Simulation summary

crystal	space group	system	functional	remark	result
NaCrSeS	R3m	at 600 K	DFT-r2SCAN	-	median group velocity of heat-carrying phonons along the direction of highest thermal conductivity 2.1 km s⁻¹; median relaxation time of heat-carrying phonons along the highest-κ direction 3.3 ps
ZnWO4	P2/c	at 600 K	DFT-r2SCAN	-	median phonon group velocity (heat-carrying modes, minimum-κ direction) 1.7 km s⁻¹; median phonon lifetime (heat-carrying modes, minimum-κ direction) 2.3 ps
Cu₃Nb₂O₈	P1̄	at 600 kelvin	DFT-r2SCAN	-	median phonon group velocity (heat-carrying modes, minimum-κ direction) 1.4 km s⁻¹; median phonon lifetime (heat-carrying modes, minimum-κ direction) 1.8 ps
BaRhRuO₆	P312	at 300 kelvin	DFT-r2SCAN	-	median phonon group velocity (heat-carrying modes, minimum-κ direction) 1.6 km s⁻¹; median phonon lifetime (heat-carrying modes, minimum-κ direction) 11 ps
ZrOTe	P4/nmm	at 300 kelvin	r2SCAN+rVV10	-	median phonon group velocity (heat-carrying modes, minimum-κ direction) 1.6 km s⁻¹; median phonon lifetime (heat-carrying modes, minimum-κ direction) 190 ps
Ca₃BiN	P6₃/mmc	at 300 kelvin	r2SCAN+rVV10	-	median group velocity of heat-carrying phonons along the direction of highest thermal conductivity 3.2 km s⁻¹; median relaxation time of heat-carrying phonons along the highest-κ direction 3.8 ps
YGe₃	Cmcm	at 300 kelvin	DFT-r2SCAN	-	median phonon group velocity (heat-carrying modes, minimum-κ direction) 2.7 km s⁻¹; median phonon lifetime (heat-carrying modes, minimum-κ direction) 26 ps
PtSnS₄	C2/m	at 600 kelvin	r2SCAN+rVV10	-	median group velocity of heat-carrying phonons along the direction of highest thermal conductivity 2.9 km s⁻¹; median relaxation time of heat-carrying phonons along the highest-κ direction 15 ps
orthorhombic calcium metatantalate	-	at 300 kelvin	DFT-r2SCAN	-	median group velocity of heat-carrying phonons along the direction of highest thermal conductivity 3.2 km s⁻¹; median relaxation time of heat-carrying phonons along the highest-κ direction 5.9 ps
RuOCl₂	Immm	at 300 kelvin	r2SCAN+rVV10	These force constants put the top of the spectrum at 860 cm⁻¹, where frozen waves give 912, so the fit is doubtful	median phonon group velocity (heat-carrying modes, minimum-κ direction) 1.3 km s⁻¹; median phonon lifetime (heat-carrying modes, minimum-κ direction) 46 ps
AuAsO4	C2/c	at 300 K	DFT-r2SCAN	-	median phonon group velocity (heat-carrying modes, minimum-κ direction) 1.3 km s⁻¹; median phonon lifetime (heat-carrying modes, minimum-κ direction) 23 ps
4H-tin(IV) sulfide	-	at 600 kelvin	r2SCAN+rVV10	-	median phonon group velocity (heat-carrying modes, minimum-κ direction) 1.5 km s⁻¹; median phonon lifetime (heat-carrying modes, minimum-κ direction) 27 ps
Pr₃WO₆Cl₃	P6₃/m	at 600 kelvin	DFT-r2SCAN	-	median phonon group velocity (heat-carrying modes, minimum-κ direction) 1.8 km s⁻¹; median phonon lifetime (heat-carrying modes, minimum-κ direction) 5.7 ps
La₂YAgS₅	Cmc2₁	at 300 kelvin	DFT-r2SCAN	-	median group velocity of heat-carrying phonons along the direction of highest thermal conductivity 1.4 km s⁻¹; median relaxation time of heat-carrying phonons along the highest-κ direction 1.8 ps
O3-NaScO₂	-	at 300 kelvin	DFT-r2SCAN	-	median group velocity of heat-carrying phonons along the direction of highest thermal conductivity 3.3 km s⁻¹; median relaxation time of heat-carrying phonons along the highest-κ direction 2.9 ps
Ba₂CaAl₂As₄	C2/m	at 300 kelvin	r2SCAN+rVV10	-	median group velocity of heat-carrying phonons along the direction of highest thermal conductivity 1.5 km s⁻¹; median relaxation time of heat-carrying phonons along the highest-κ direction 8.8 ps
InP2S6	R3	at 600 K	r2SCAN+rVV10	-	median group velocity of heat-carrying phonons along the direction of highest thermal conductivity 1.9 km s⁻¹; median relaxation time of heat-carrying phonons along the highest-κ direction 7.2 ps
CoO2	C2/m	at 300 K	r2SCAN+U+rVV10	-	median group velocity of heat-carrying phonons along the direction of highest thermal conductivity 4.8 km s⁻¹; median relaxation time of heat-carrying phonons along the highest-κ direction 17 ps
phenacite-type germanium(IV) nitride	-	at 300 kelvin	DFT-r2SCAN	-	median phonon group velocity (heat-carrying modes, minimum-κ direction) 2.8 km s⁻¹; median phonon lifetime (heat-carrying modes, minimum-κ direction) 34 ps
BaNb2O6	Pbam	at 300 K	DFT-r2SCAN	-	median phonon group velocity (heat-carrying modes, minimum-κ direction) 1.8 km s⁻¹; median phonon lifetime (heat-carrying modes, minimum-κ direction) 3.1 ps
MnPtAsO₆	C2/c	at 600 kelvin	r2SCAN+U	-	median phonon group velocity (heat-carrying modes, minimum-κ direction) 1.6 km s⁻¹; median phonon lifetime (heat-carrying modes, minimum-κ direction) 6.1 ps
Rb2SnAs2	Ibam	at 300 K	r2SCAN+rVV10	-	median group velocity of heat-carrying phonons along the direction of highest thermal conductivity 1.8 km s⁻¹; median relaxation time of heat-carrying phonons along the highest-κ direction 3.3 ps
Bi₂NiO₆	Pnnm	at 300 kelvin	r2SCAN+U	-	median phonon group velocity (heat-carrying modes, minimum-κ direction) 1.8 km s⁻¹; median phonon lifetime (heat-carrying modes, minimum-κ direction) 32 ps
YVSe₄	P1̄	at 300 kelvin	r2SCAN+rVV10	-	median phonon group velocity (heat-carrying modes, minimum-κ direction) 1.0 km s⁻¹; median phonon lifetime (heat-carrying modes, minimum-κ direction) 30 ps
BiCuO₃	P2₁/c	at 300 kelvin	DFT-r2SCAN	-	median phonon group velocity (heat-carrying modes, minimum-κ direction) 1.2 km s⁻¹; median phonon lifetime (heat-carrying modes, minimum-κ direction) 24 ps
HfSe3	P21/m	at 600 K	r2SCAN+rVV10	-	median group velocity of heat-carrying phonons along the direction of highest thermal conductivity 1.9 km s⁻¹; median relaxation time of heat-carrying phonons along the highest-κ direction 7.7 ps
tungsten telluride (WTe₂)	R3m	at 600 kelvin	r2SCAN+rVV10	-	median group velocity of heat-carrying phonons along the direction of highest thermal conductivity 1.8 km s⁻¹; median relaxation time of heat-carrying phonons along the highest-κ direction 22 ps
InB4O7	Pmn21	at 300 K	DFT-r2SCAN	-	median group velocity of heat-carrying phonons along the direction of highest thermal conductivity 2.6 km s⁻¹; median relaxation time of heat-carrying phonons along the highest-κ direction 2.7 ps
PtAsS4	C2/m	at 600 K	r2SCAN+rVV10	-	median phonon group velocity (heat-carrying modes, minimum-κ direction) 1.3 km s⁻¹; median phonon lifetime (heat-carrying modes, minimum-κ direction) 21 ps
LiCrW₂O₈	C2/c	at 300 kelvin	r2SCAN+U	-	median group velocity of heat-carrying phonons along the direction of highest thermal conductivity 2.2 km s⁻¹; median relaxation time of heat-carrying phonons along the highest-κ direction 10 ps
Rb₃AuGe₄	Pmmn	at 300 kelvin	DFT-r2SCAN	-	median group velocity of heat-carrying phonons along the direction of highest thermal conductivity 2.1 km s⁻¹; median relaxation time of heat-carrying phonons along the highest-κ direction 8.7 ps
NbS2F2	P-1	at 300 K	r2SCAN+rVV10	-	median phonon group velocity (heat-carrying modes, minimum-κ direction) 1.5 km s⁻¹; median phonon lifetime (heat-carrying modes, minimum-κ direction) 45 ps